Fe3Co4Pt (space group Cmmm), -1.2% uniaxial strain along [001]
functional: EAM (force field)
remark: doubtful: it relaxed to a cell whose proportions differ from the given one's by over 8%
strain energy: 1.086 meV atom⁻¹
tension-positive uniaxial stress: -2.516 GPa

hexagonal HfWN₂ (space group P6̄m2), uniaxially strained by +1.5% along [11̄00]
functional: PBEsol
atomic volume: 10.9 A^3/atom